{"compound": "Ca2MgSbAs", "space_group": "Cmc2_1, #36", "method": "PBEsol", "ΔEf [eV per atom]": -0.98}
{"compound": "AuCuGa2Te3Se", "space_group": "Cm", "method": "r2SCAN", "ΔEf [eV per atom]": -0.32}
{"compound": "ScNi4In", "space_group": "Cmmm, #65", "method": "PBEsol", "ΔEf [eV per atom]": -0.27}
{"compound": "VNbN2", "space_group": "Pmm2", "method": "r2SCAN", "ΔEf [eV per atom]": -1.27}
{"compound": "CdSn3Te4", "space_group": "P4/mmm, #123", "method": "LDA", "ΔEf [eV per atom]": -0.24}
{"compound": "TaPt2S3Se3", "space_group": "P3m1, #156", "method": "r2SCAN+rVV10", "remark": "doubtful: it includes the strain energy of another functional's geometry", "ΔEf [eV per atom]": -0.65}
{"compound": "Zn6S5O", "space_group": "Pm, #6", "method": "SevenNet-0 (machine-learned potential)", "ΔEf [eV per atom]": -0.86}
{"compound": "Sc3As2Se", "space_group": "Immm", "method": "HSE06", "ΔEf [eV per atom]": -1.72}